First-principles data

According to HSE06 ΔSCF, an O atom (bonded to 1 H at 0.96 Å and 2 Hf at 2.12 to 2.16 Å; bonded to the added H; 0.2 Å into the monoclinic HfO2 from the interface) at an O vacancy with added 2 H (charge +4; 0.1 Å into the amorphous SiO2 from the interface) in a stack of monoclinic HfO2(001) on amorphous SiO2 (remark: atoms' shifts narrowly missed their lab check; one small model of the interface; the passivant doesn't stay bonded at the defect) has an E$_B$(O 1s, with defect) − E$_B$(O 1s, same atom without defect) of 4.08 eV.
According to HSE06 ΔSCF on r²SCAN geometries, the O atom (of those within 4 Å) whose 1s level changes most at an O vacancy holding one H (charge +1) in a-In–Ga–Zn–O with cation ratio In:Ga:Zn = 3:2:1 (remark: not checked against measurements; a learned potential made the glass; without the cell's charged background, about 0.2 eV higher per unit of positive charge; some sites include a lasting rearrangement of the glass) has a chemical shift of the O 1s binding energy with respect to its average in the defect-free film, averaged over the 3 O atoms bound to 1 In and 2 Ga of -0.27 eV and an O 1s ⟨ΔE$_b$⟩ over the 3 sites with bonds to 1 In, 2 Ga and 1 Zn (zero at the mean O binding energy of the film without defects) of 0.97 eV.
According to LAK ΔSCF on r²SCAN geometries, an O atom (neighbours In at 2.09 Å (which has 5 O), In at 2.17 Å (5 O), In at 2.19 Å (6 O), In at 2.35 Å (6 O)) in amorphous In-Zn-O with In:Zn = 2:1 (quenched structure 7, no defects) (remark: not checked against measurements; a learned potential made the glass) has an O 1s binding energy relative to the average for oxygen in the defect-free film of 0.44 eV.
According to HSE06 ΔSCF on r²SCAN geometries, an O atom (of a hydroxyl; neighbours Zn at 1.96 Å (which has 3 O), In at 2.12 Å (6 O); H at 0.984 Å; 0.98 Å from the defect) at interstitial H (charge -1; as a hydroxyl; nearest metals Zn at 2.3 Å, Zn at 2.3 Å, Zn at 2.6 Å, Zn at 2.7 Å and In at 2.8 Å) in a-In–Ga–Zn–O with cation ratio In:Ga:Zn = 1:3:6 (remark: a learned potential made the glass; metals trap two of the electrons, and in HSE06 such forms are almost never as stable as charge +1; without the cell's charged background, about 0.2 eV higher per unit of positive charge) has an O 1s binding energy relative to the average for oxygen in the defect-free film of 0.32 eV.
At the r²SCAN ΔSCF level, the Ca$_{\mathrm{La}}$–Si$_{\mathrm{Al}}$ pair in rhombohedral lanthanum aluminate (space group R-3c) (charge 0, atom: O with 1 Si at 1.80 Å, 1 Al at 1.98 Å, 3 La at 2.52 to 2.84 Å and 1 Ca at 2.72 Å, 1.8 Å from the defect) (remark: such values missed their lab check) shows an O 1s core-level binding energy shift from the defect-free crystal of 0.34 eV, an initial-state O 1s binding-energy shift with respect to the pristine crystal of 0.29 eV and a screening contribution to the O 1s binding-energy shift with respect to the pristine crystal of 0.05 eV.
At the HSE06 ΔSCF on r²SCAN geometries level, an O atom (neighbours Ga at 1.91 Å (which has 4 O), Ga at 2.02 Å (5 O), Zn at 2.24 Å (4 O), In at 2.26 Å (6 O); 2.18 Å from the defect) at an O vacancy holding one H (charge +1; as H on metal; the missing O was bonded to 2 Ga and 2 Zn; nearest metals Zn at 1.7 Å, Ga at 1.9 Å, Ga at 2.3 Å, Zn at 2.4 Å and Ga at 3.4 Å) in amorphous In-Ga-Zn oxide (In:Ga:Zn = 1:3:2) (remark: not checked against measurements; a learned potential made the glass; without the cell's charged background, about 0.2 eV higher per unit of positive charge) shows an O 1s binding energy relative to the average for oxygen in the defect-free film of -0.22 eV.
According to LAK ΔSCF on r²SCAN geometries, an O atom (neighbours In at 2.09 Å (which has 5 O), In at 2.18 Å (6 O), In at 2.22 Å (6 O), In at 2.27 Å (6 O)) in amorphous-phase In$_2$O$_3$ (quenched structure 7, no defects) (remark: not checked against measurements; a learned potential made the glass) has an O 1s binding energy relative to the average for oxygen in the defect-free film of -0.03 eV.
At the r²SCAN ΔSCF level, an O atom (neighbours Ga at 1.88 Å (which has 4 O), Ga at 1.90 Å (3 O), Zn at 2.03 Å (4 O), Ga at 2.21 Å (5 O); 2.71 Å from the defect) at interstitial H (charge -1; as H on metal; nearest metals Ga at 1.5 Å, Ga at 2.7 Å, Ga at 2.8 Å, Ga at 3.2 Å and Zn at 3.4 Å) in amorphous Ga-Zn oxide (Ga:Zn = 5:1) (remark: not checked against measurements; a learned potential made the glass; usually not the lowest form at this charge; without the cell's charged background, about 0.2 eV higher per unit of positive charge) shows an O 1s binding energy relative to the average for oxygen in the defect-free film of 0.55 eV.
According to PBEsol ΔSCF on HSE06 geometries, an O atom (bonded to 2 Si at 1.61 to 1.65 Å with an angle of 153°; 3.2 Å from the defect's centre; 0.4 Å into the amorphous SiO2 from the interface) at interstitial O (charge 0; 0.3 Å into the Si from the interface) in a stack of SiO2 on Si(110) (remark: atoms' shifts narrowly missed their lab check; one small model of the interface) has a ΔBE(O 1s) vs. the interior mean of defect-free amorphous SiO$_2$ of -0.88 eV, an initial-state term of the O 1s XPS chemical shift, measured from the mean peak position within the amorphous SiO$_2$ layer of the model without the defect of 0.11 eV and a final-state term in ΔE$_B$(O 1s), taking the interior mean of the defect-free amorphous SiO$_2$ as zero of -0.99 eV.
According to LAK ΔSCF on r²SCAN geometries, an O atom (of a hydroxyl; neighbours In at 2.05 Å (which has 4 O), In at 2.18 Å (6 O); H at 0.978 Å; 0.98 Å from the defect) at interstitial H (charge -1; as a hydroxyl; nearest metals In at 2.7 Å, In at 2.7 Å, In at 2.9 Å, In at 3.3 Å and In at 3.3 Å) in amorphous In-Zn-O with In:Zn = 5:1 (remark: a learned potential made the glass; metals trap two of the electrons, and in HSE06 such forms are almost never as stable as charge +1; includes a lasting rearrangement of the glass; without the cell's charged background, about 0.2 eV higher per unit of positive charge) has an O 1s binding energy relative to the average for oxygen in the defect-free film of 1.70 eV.
According to r²SCAN ΔSCF, an O atom (of a hydroxyl; neighbours Ga at 1.98 Å (which has 5 O), Zn at 2.08 Å (5 O), Zn at 2.25 Å (5 O); H at 0.983 Å; 0.98 Å from the defect) at interstitial H (charge +1; as a hydroxyl; nearest metals Zn at 2.5 Å, Ga at 2.5 Å, Zn at 2.5 Å, Zn at 2.6 Å and Ga at 2.8 Å) in amorphous Ga-Zn oxide (Ga:Zn = 1:1) (remark: a learned potential made the glass; includes a lasting rearrangement of the glass; without the cell's charged background, about 0.2 eV higher per unit of positive charge) has an O 1s binding energy relative to the average for oxygen in the defect-free film of 1.41 eV.
According to HSE06 ΔSCF, an O atom (bonded to 2 Si at 1.72 to 1.73 Å and 1 In at 2.19 Å; 4.6 Å from the defect's centre; 0.3 Å into the amorphous SiO2 from the interface) at an O vacancy (charge +2; 2.9 Å into the amorphous SiO2 from the interface) in a stack of amorphous SiO2 on amorphous InGaZnO4 (model 2) (remark: atoms' shifts narrowly missed their lab check; one small model of the interface; includes a wider rearrangement of the stack; atoms move off their sites; includes this model's interface dipole; not converged with the cell's size) has a ΔBE(O 1s) vs. the interior mean of defect-free amorphous InGaZnO$_4$ of 3.55 eV.
At the PBEsol ΔSCF on HSE06 geometries level, an O atom (bonded to 1 O at 1.47 Å and 2 Hf at 2.16 to 2.20 Å; bonded to the added O; 0.1 Å into the amorphous HfO2 from the interface) at interstitial O (charge 0; 0.4 Å into the amorphous In3GaZn2O8 from the interface) in a stack of bilayer of a-HfO$_2$ on top of a-In$_3$GaZn$_2$O$_8$ (remark: atoms' shifts narrowly missed their lab check; one small model of the interface) shows an E$_B$(O 1s, with defect) − E$_B$(O 1s, same atom without defect) of 2.16 eV, an O 1s core-level shift in the initial-state approximation, with respect to the same atom in the absence of the defect of 2.05 eV and a final-state component of the O 1s CLS vs. the same atom in the defect-free cell of 0.11 eV.
At the r²SCAN ΔSCF level, an O atom (neighbours Zn at 1.98 Å (which has 4 O), Zn at 2.00 Å (5 O), Zn at 2.08 Å (4 O), In at 2.18 Å (5 O); 2.71 Å from the defect) at an O vacancy (charge +2; the missing O was bonded to 2 In and 1 Zn; nearest metals Zn at 2.3 Å, In at 2.3 Å, In at 2.8 Å, In at 3.1 Å and In at 3.2 Å) in amorphous In-Ga-Zn oxide (In:Ga:Zn = 2:1:3) (remark: not checked against measurements; a learned potential made the glass; without the cell's charged background, about 0.2 eV higher per unit of positive charge) shows an O 1s binding energy relative to the average for oxygen in the defect-free film of -0.18 eV.
According to LAK ΔSCF on r²SCAN geometries, a hydroxyl's O at interstitial H (charge +1) in a-In–Ga–Zn–O with cation ratio In:Ga:Zn = 1:2:1 (remark: a learned potential made the glass; without the cell's charged background, about 0.2 eV higher per unit of positive charge; some sites include a lasting rearrangement of the glass) has a chemical shift of the O 1s binding energy with respect to its average in the defect-free film, averaged over the 5 O atoms bound to 1 In and 1 Ga of 1.54 eV and an O 1s ⟨ΔE$_b$⟩ over the 3 sites with bonds to 1 In, 1 Ga and 1 Zn (zero at the mean O binding energy of the film without defects) of 1.80 eV.
At the r²SCAN ΔSCF on HSE06 geometries level, an O atom (bonded to 1 C at 1.52 Å and 2 Si at 1.83 to 1.91 Å; 4.5 Å from the defect's centre; 1.0 Å into the amorphous SiO2 from the interface) at an O vacancy (charge +2; 0.3 Å into the amorphous SiO2 from the interface) in a stack of SiO2 on 4H-SiC(1-100) (remark: atoms' shifts narrowly missed their lab check; one small model of the interface) shows a ΔBE(O 1s) vs. the interior mean of defect-free amorphous SiO$_2$ of 2.22 eV.
At the r²SCAN ΔSCF on HSE06 geometries level, an O atom (bonded to 2 Ge at 1.76 Å with an angle of 125°; 4.2 Å from the defect's centre; 5.0 Å into the amorphous GeO2 from the interface) at a Ge dangling bond (backed by three O) (charge -1; 3.4 Å into the amorphous GeO2 from the interface) in a stack of GeO$_2$ film on the Ge(001) substrate (remark: atoms' shifts narrowly missed their lab check; one small model of the interface) shows a ΔBE(O 1s) vs. the interior mean of defect-free amorphous GeO$_2$ of -0.45 eV.
According to r²SCAN ΔSCF, Cu$_{\mathrm{La}}$ in hexagonal lanthanum oxide (space group P-3m1) (charge 0, atom: O with 3 La at 2.27 to 2.33 Å, 2.5 Å from the defect) (remark: such values missed their lab check) has an O 1s core-level shift relative to the same site in the perfect crystal of -0.47 eV, an O 1s core-level binding energy shift relative to the average over O sites in the perfect crystal of -0.34 eV, an initial-state component of the oxygen 1s XPS chemical shift, referenced to the same crystallographic site in the defect-free host of -0.44 eV and a final-state contribution to the O 1s core-level shift relative to the same site in the perfect crystal of -0.03 eV.
At the r²SCAN ΔSCF level, an O atom (neighbours Zn at 2.00 Å (which has 4 O), Zn at 2.03 Å (5 O), In at 2.13 Å (5 O), In at 2.19 Å (5 O)) in amorphous In-Zn-O with In:Zn = 1:2 (quenched structure 3, no defects) (remark: not checked against measurements; a learned potential made the glass) shows an O 1s binding energy relative to the average for oxygen in the defect-free film of 0.09 eV.
According to r²SCAN ΔSCF, a hydroxyl's O at an O vacancy holding two H (charge +2) in amorphous In-Ga-Zn oxide (In:Ga:Zn = 3:1:2) (remark: a learned potential made the glass; without the cell's charged background, about 0.2 eV higher per unit of positive charge; some sites include a lasting rearrangement of the glass) has an average O 1s chemical shift from the mean oxygen binding energy in the defect-free film (7 sites) of 1.46 eV, an O 1s core-level binding energy shift relative to the O average in the defect-free film (minimum over 7 sites) of 1.20 eV and a highest of 7 site-resolved oxygen 1s binding-energy shifts, with the oxygen mean in the defect-free film taken as zero of 2.10 eV.
At the r²SCAN ΔSCF on r²SCAN+rVV10 geometries level, an O atom (in a molecule with no bond to the surface; bonded to C and Hf; one of 4 alike) of intact adsorbed Hf(OMe)4 on TMS-functionalized α-cristobalite SiO$_2$(101) with 2.4 O-TMS and 2.4 OH per nm² (θ = 0.61 nm⁻²) (remark: not checked against measurements; one of several forms of this termination) shows an O 1s binding energy shift relative to O bonded to C and Hf in gas-phase Hf(OMe)4 of -0.45 eV, an initial-state part of the O 1s shift (relative to O bonded to C and Hf in gaseous Hf(OMe)4) of 0.25 eV and a final-state (screening) part of the O 1s shift (relative to O bonded to C and Hf in gaseous Hf(OMe)4) of -0.70 eV.
At the HSE06 ΔSCF on r²SCAN+rVV10 geometries level, an O atom (bonded to C, and to Ga of the surface; one of 2 alike) of intact adsorbed CO2 on pristine GaN (10-10) facet (θ = 1.01 nm⁻²) (remark: not checked against measurements) shows a ΔBE(O 1s) vs. O bonded to C in CO$_2$(g) of -4.93 eV.
At the PBEsol ΔSCF on HSE06 geometries level, an O atom (bonded to 2 Si at 1.57 to 1.68 Å with an angle of 132°; 2.9 Å from the defect's centre; 3.2 Å into the amorphous SiO2 from the interface at the Ga face (0001) of GaN) at an O vacancy (charge +2; 0.7 Å into the amorphous SiO2 from the interface at the Ga face (0001) of GaN) in a stack of SiO$_2$/GaN (polar faces) (remark: atoms' shifts narrowly missed their lab check; one small model of the interface) shows an E$_B$(O 1s, with defect) − E$_B$(O 1s, same atom without defect) of 2.00 eV, an O 1s core-level shift in the initial-state approximation, with respect to the same atom in the absence of the defect of 2.14 eV and a final-state component of the O 1s CLS vs. the same atom in the defect-free cell of -0.14 eV.
According to PBEsol ΔSCF on HSE06 geometries, an O atom (bonded to 1 Zn at 1.95 Å, 1 Ga at 1.97 Å and 1 In at 2.21 Å; 2.9 Å from the defect's centre; 5.4 Å into the amorphous InGaZnO4 from the interface) at interstitial O (charge -2; 6.4 Å into the amorphous InGaZnO4 from the interface) in a stack of amorphous Al2O3 on amorphous InGaZnO4 (remark: atoms' shifts narrowly missed their lab check; one small model of the interface; includes a wider rearrangement of the stack) has a ΔBE(O 1s) vs. the interior mean of defect-free amorphous InGaZnO$_4$ of -0.92 eV, an initial-state term of the O 1s XPS chemical shift, measured from the mean peak position within the amorphous InGaZnO$_4$ layer of the model without the defect of -0.91 eV and a final-state term in ΔE$_B$(O 1s), taking the interior mean of the defect-free amorphous InGaZnO$_4$ as zero of -0.01 eV.
At the LAK ΔSCF on r²SCAN geometries level, an O atom (neighbours Zn at 1.94 Å (which has 4 O), Zn at 2.08 Å (5 O), In at 2.12 Å (6 O)) in a-In–Ga–Zn–O with cation ratio In:Ga:Zn = 5:1:6 (quenched structure 7, no defects) (remark: not checked against measurements; a learned potential made the glass) shows an O 1s binding energy relative to the average for oxygen in the defect-free film of -0.54 eV.
According to LAK ΔSCF on r²SCAN geometries, an O atom (neighbours Zn at 1.87 Å (which has 3 O), Zn at 1.93 Å (4 O), Zn at 1.98 Å (4 O), Zn at 2.29 Å (4 O); 2.61 Å from the defect) at interstitial H (charge -1; as H on metal; nearest metals Zn at 1.7 Å, Zn at 1.7 Å, Ga at 2.9 Å, Zn at 3.2 Å and Zn at 3.2 Å) in amorphous Ga-Zn-O with Ga:Zn = 1:5 (remark: not checked against measurements; a learned potential made the glass; usually not the lowest form at this charge; without the cell's charged background, about 0.2 eV higher per unit of positive charge) has an O 1s binding energy relative to the average for oxygen in the defect-free film of -0.34 eV.
At the PBEsol ΔSCF on r²SCAN+rVV10 geometries level, an O atom (in MoO2; bonded to Mo, and to Hf of the surface) of the adsorbed product of the step O-H* + O-MoO2Cl* → (O)2MoO2* + HCl (earlier: MoO2Cl2 binds at O-H and loses Cl as HCl) on hydroxylated m-HfO$_2$(001) at a bridging OH coverage of 7.6 nm⁻² (θ = 0.95 nm⁻²) (remark: not checked against measurements; the product may have lower forms) shows a ΔBE(O 1s) vs. O bonded to Mo in MoO$_2$Cl$_2$(g) of -2.75 eV.
According to LAK ΔSCF on r²SCAN geometries, an O atom (bonded to 2 Ta at 1.87 to 1.92 Å with an angle of 157°; 3.4 Å from the defect's centre; 5.2 Å into the amorphous Ta2O5 from the electrode's outer plane) at N on O's site (2.0 Å into the amorphous Ta2O5 from the electrode's outer plane) in a stack of TiN(001)/a-Ta$_2$O$_5$/TiN(001) stack with 5.2 extra O atoms per nm² (remark: atoms' shifts narrowly missed their lab check; one small model of the interface) has an E$_B$(O 1s, with defect) − E$_B$(O 1s, same atom without defect) of -0.27 eV.
According to PBEsol ΔSCF on r²SCAN+rVV10 geometries, an O atom (bonded to Mo, and to C of the surface) of intact adsorbed MoO2Cl2 on bare diamond(100), with symmetric dimers (2×1) (coverage 0.99 per nm²) (remark: not checked against measurements; partly dissociated, with a bond stretched by over 18%) has a ΔBE(O 1s) vs. O bonded to Mo in MoO$_2$Cl$_2$(g) of -1.37 eV.
At the LAK ΔSCF on r²SCAN geometries level, an O atom (neighbours Ga at 1.85 Å (which has 5 O), Ga at 1.87 Å (5 O), In at 2.21 Å (5 O)) in a-In–Ga–Zn–O with cation ratio In:Ga:Zn = 2:3:1 (quenched structure 8, no defects) (remark: not checked against measurements; a learned potential made the glass) shows an O 1s binding energy relative to the average for oxygen in the defect-free film of -0.12 eV.
According to HSE06 ΔSCF on r²SCAN geometries, an O atom (neighbours Ga at 1.82 Å (which has 4 O), Ga at 1.84 Å (4 O), In at 2.24 Å (6 O); 1.98 Å from the defect) at an O vacancy (charge +2; the missing O was bonded to 1 In and 2 Ga; nearest metals Ga at 2.2 Å, Ga at 2.3 Å, In at 2.5 Å, Ga at 2.8 Å and Ga at 3.6 Å) in amorphous In-Ga-O with In:Ga = 1:1 (remark: not checked against measurements; a learned potential made the glass; without the cell's charged background, about 0.2 eV higher per unit of positive charge) has an O 1s binding energy relative to the average for oxygen in the defect-free film of 1.28 eV.
At the HSE06 ΔSCF level, an O atom (bonded to 4 In at 2.08 to 2.31 Å; 2.1 Å from the defect's centre; 3.2 Å into the amorphous In2O3 from the interface) at an O vacancy (charge +2; 1.3 Å into the amorphous In2O3 from the interface) in a stack of bilayer of a-HfO$_2$ on top of a-In$_2$O$_3$ (remark: atoms' shifts narrowly missed their lab check; one small model of the interface; includes a wider rearrangement of the stack) shows a ΔBE(O 1s) vs. the interior mean of defect-free amorphous In$_2$O$_3$ of 0.26 eV.